gas-phase reaction AlMeCl2 + H2O → AlCl2(OH) + CH4 by transition-state theory on CCSD(T)//PBE0-D3(BJ) (remark: not checked against measurements; the reactants first form a complex; the barrier from the reactants' complex may be much higher) -> log10 of the rate per molecule in s⁻¹ at a co-reactant partial pressure of 100 Pa and 200 °C 2.4, log10 of the rate per molecule in s⁻¹ at a co-reactant partial pressure of 100 Pa and 300 °C 2.4, log10 of the rate per molecule in s⁻¹ at a co-reactant partial pressure of 100 Pa and 400 °C 2.4
gas-phase reaction Sc(OtBu)3 + NH3 → Sc(NH2)(OtBu)2 + tBuOH by transition-state theory on PBE0-D3(BJ) (remark: not checked against measurements; the saddle lies below the separated products; the reactants first form a complex; the barrier from the reactants' complex may be much higher) -> log10 of the rate per molecule in s⁻¹ at a co-reactant partial pressure of 100 Pa and 200 °C -0.6, log10 of the rate per molecule in s⁻¹ at a co-reactant partial pressure of 100 Pa and 300 °C 0.9, log10 of the rate per molecule in s⁻¹ at a co-reactant partial pressure of 100 Pa and 400 °C 2.0